DFT results

crystal & case & functional & remark & result \\
\hline
reaction between adsorbed cyclopentadienyl and an adsorbed oxygen atom on ruthenium (10-11) giving cyclo[CCHCHCHCH] and OH (both adsorbed) & - & harmonic transition-state theory on rev-vdW-DF2 & this method missed its lab check on barriers & log10 of the forward rate constant in s⁻¹ (200 °C, per site at unit coverages) -1.7; log10 of the forward rate constant in s⁻¹ (300 °C, per site at unit coverages) 0.9; log10 of the forward rate constant in s⁻¹ (400 °C, per site at unit coverages) 2.8; log10 of the backward rate constant in s⁻¹ (300 °C, per site at unit coverages) 5.8 \\
the reaction CHCHC* → CHC* + CH* on Ir(211) & - & harmonic transition-state theory on r2SCAN+rVV10//rev-vdW-DF2 & the same calculation in rev-vdW-DF2 missed its lab check on barriers & log10 of the forward rate constant in s⁻¹ (200 °C) -0.8; log10 of the forward rate constant in s⁻¹ (300 °C) 1.6; log10 of the forward rate constant in s⁻¹ (400 °C) 3.4; log10 of the backward rate constant in s⁻¹ (300 °C, per site at unit coverages) -1.1 \\
elementary step SiBr(CH$_{3}$)$_{3}$* + * → SiBr(CH$_{3}$)$_{2}$* + CH$_{3}$* on Mo(110) & - & harmonic transition-state theory on RPBE//rev-vdW-DF2 & the path may rise further; only an estimate, as no saddle converged; further bonds break past the saddle; the reactant is unbound in this method, so this means little & log10 of the forward rate constant in s⁻¹ (200 °C) 0.4; log10 of the forward rate constant in s⁻¹ (300 °C) 2.6; log10 of the forward rate constant in s⁻¹ (400 °C) 4.2 \\
the reaction Rh(C2H4)2(Cp)* + O* → Rh(cyclo[CCHCHCHCH])(C2H4)2* + OH* on Rh(111) precovered with 10.2 O per nm² & 1.57 nm² cell & harmonic transition-state theory on r2SCAN+rVV10//rev-vdW-DF2 & the same calculation in rev-vdW-DF2 missed its lab check on clean surfaces' barriers; includes a transfer of charge that depends on the cell, and is probably overstated; the slab's lower magnetic state isn't used; may be too fast, as any rise to the separated fragments isn't counted & log10 of the forward rate constant in s⁻¹ (200 °C, per site at unit coverages) 2.3; log10 of the forward rate constant in s⁻¹ (300 °C, per site at unit coverages) 4.1; log10 of the forward rate constant in s⁻¹ (400 °C, per site at unit coverages) 5.4 \\
reaction Al(CH3CH(CH2)CH3)3I* + TiI3* → Al(CH3CH(CH2)CH3)2I* + Ti(CH3CH(CH2)CH3)I3* on Al-terminated γ-TiAl(110) & - & harmonic transition-state theory on r2SCAN+rVV10//rev-vdW-DF2 & the same calculation in rev-vdW-DF2 missed its lab check on barriers; the energy of spin polarization is rev-vdW-DF2's; the slab's lower magnetic state isn't used & log10 of the forward rate constant in s⁻¹ (200 °C, per site at unit coverages) -0.8; log10 of the forward rate constant in s⁻¹ (300 °C, per site at unit coverages) 1.4; log10 of the forward rate constant in s⁻¹ (400 °C, per site at unit coverages) 2.9; log10 of the backward rate constant in s⁻¹ (300 °C, per site at unit coverages) -1.2 \\
the reaction Al(CH3)3* → Al(CH3)2* + CH3* on Al-terminated θ-CuAl2(001) precovered with 2.2 dmap per nm² & 1.83 nm² cell, dmap: 1-dimethylamino-2-propoxide & harmonic transition-state theory on rev-vdW-DF2 & this method missed its lab check on clean surfaces' barriers; the surface itself rearranges; the layer rearranges into a higher form than its reference, and a lower one may exist; getting through the layer probably has a higher barrier; may be too fast, as any rise to the separated fragments isn't counted & log10 of the forward rate constant in s⁻¹ (200 °C) 1.9; log10 of the forward rate constant in s⁻¹ (300 °C) 3.7; log10 of the forward rate constant in s⁻¹ (400 °C) 5.0; log10 of the reaction probability per collision from the gas (300 °C, if the layer doesn't block it) -5.2 \\
CHCC* → CCC* + H* on Al/Co-terminated CoAl(110) & - & harmonic transition-state theory on rev-vdW-DF2 & this method missed its lab check on barriers; the program warned about an electronic state & log10 of the forward rate constant in s⁻¹ (200 °C) 7.2; log10 of the forward rate constant in s⁻¹ (300 °C) 8.2; log10 of the forward rate constant in s⁻¹ (400 °C) 9.0; log10 of the backward rate constant in s⁻¹ (300 °C, per site at unit coverages) 5.8 \\
*CHNH decomposition to *CH + *NH over the Ni/Si-terminated (010) facet of NiSi (lattice constants b < a < c) & - & harmonic transition-state theory on RPBE//rev-vdW-DF2 & - & log10 of the forward rate constant in s⁻¹ (200 °C) -0.7; log10 of the forward rate constant in s⁻¹ (300 °C) 1.7; log10 of the forward rate constant in s⁻¹ (400 °C) 3.4; log10 of the backward rate constant in s⁻¹ (300 °C, per site at unit coverages) -3.9 \\
reaction Al(C2H5)2(acac)* → Al(C2H5)(acac)* + C2H5* on Al-terminated RuAl(100) & acac: acetylacetonate & harmonic transition-state theory on r2SCAN+rVV10//rev-vdW-DF2 & the same calculation in rev-vdW-DF2 missed its lab check on barriers & log10 of the forward rate constant in s⁻¹ (200 °C) 6.6; log10 of the forward rate constant in s⁻¹ (300 °C) 7.6; log10 of the forward rate constant in s⁻¹ (400 °C) 8.3; log10 of the backward rate constant in s⁻¹ (300 °C, per site at unit coverages) 6.5; log10 of the reaction probability per collision from the gas (300 °C) 0.0 \\
W(OH)Cl$_{4}$ + H → WCl$_{4}$ + H$_{2}$O reaction with all species adsorbed on W(110) & - & harmonic transition-state theory on RPBE//rev-vdW-DF2 & only an estimate, as no saddle converged & log10 of the forward rate constant in s⁻¹ (200 °C, per site at unit coverages) -0.4; log10 of the forward rate constant in s⁻¹ (300 °C, per site at unit coverages) 2.2; log10 of the forward rate constant in s⁻¹ (400 °C, per site at unit coverages) 4.1; log10 of the backward rate constant in s⁻¹ (300 °C, per site at unit coverages) 8.1 \\
the reaction MoO2Br2* → MoO2Br* + Br* on Mo/N-terminated β-Mo2N(001) & - & harmonic transition-state theory on rev-vdW-DF2 & this method missed its lab check on barriers; it probably has a faster way to split & log10 of the forward rate constant in s⁻¹ (200 °C) 10.8; log10 of the forward rate constant in s⁻¹ (300 °C) 11.1; log10 of the forward rate constant in s⁻¹ (400 °C) 11.4; log10 of the backward rate constant in s⁻¹ (300 °C, per site at unit coverages) 11.1; log10 of the reaction probability per collision from the gas (300 °C) 0.0 \\
surface reaction SiHF$_{2}$* → SiF$_{2}$* + H* on the Si-terminated MnP-type RhSi(011) surface (axes b < a < c) & - & harmonic transition-state theory on rev-vdW-DF2 & this method missed its lab check on barriers & log10 of the forward rate constant in s⁻¹ (200 °C) 11.0; log10 of the forward rate constant in s⁻¹ (300 °C) 11.4; log10 of the forward rate constant in s⁻¹ (400 °C) 11.7; log10 of the backward rate constant in s⁻¹ (300 °C, per site at unit coverages) 9.4 \\
the reaction Me-amd* + NH3* → HMe-amd* + NH2* on Cu(111) & HMe-amd: N,N'-dimethylacetamidine, Me-amd: N,N'-dimethylacetamidinate & harmonic transition-state theory on rev-vdW-DF2 & this method missed its lab check on barriers & log10 of the forward rate constant in s⁻¹ (200 °C, per site at unit coverages) 3.7; log10 of the forward rate constant in s⁻¹ (300 °C, per site at unit coverages) 5.0; log10 of the forward rate constant in s⁻¹ (400 °C, per site at unit coverages) 5.9; log10 of the backward rate constant in s⁻¹ (300 °C, per site at unit coverages) 10.3 \\
SiH$_{2}$OH(ads) → SiHOH(ads) + H(ads) on hexagonal MoSi$_{2}$(10-11) (Si termination) & - & harmonic transition-state theory on optB88-vdW//rev-vdW-DF2 & the same calculation in rev-vdW-DF2 missed its lab check on barriers; the surface itself rearranges; no saddle was found on the path & log10 of the forward rate constant in s⁻¹ (200 °C) 12.5; log10 of the forward rate constant in s⁻¹ (300 °C) 12.9; log10 of the forward rate constant in s⁻¹ (400 °C) 13.1 \\
the reaction CH3C(CH2)CH3* → CH3C(CH2)CH2* + H* on N-terminated ε-TaN(10-11) & - & harmonic transition-state theory on optB88-vdW//rev-vdW-DF2 & the same calculation in rev-vdW-DF2 missed its lab check on barriers & log10 of the forward rate constant in s⁻¹ (200 °C) 7.6; log10 of the forward rate constant in s⁻¹ (300 °C) 8.5; log10 of the forward rate constant in s⁻¹ (400 °C) 9.2; log10 of the backward rate constant in s⁻¹ (300 °C, per site at unit coverages) 2.6; log10 of the reaction probability per collision from the gas (300 °C) 0.0 \\
the reaction Al(C2H5)(acac)* → Al(acac)* + C2H5* on Al/Sc-terminated Al3Sc(111) & acac: acetylacetonate & harmonic transition-state theory on r2SCAN+rVV10//rev-vdW-DF2 & the same calculation in rev-vdW-DF2 missed its lab check on barriers & log10 of the forward rate constant in s⁻¹ (200 °C) 2.8; log10 of the forward rate constant in s⁻¹ (300 °C) 4.6; log10 of the forward rate constant in s⁻¹ (400 °C) 5.9; log10 of the backward rate constant in s⁻¹ (300 °C, per site at unit coverages) 7.1 \\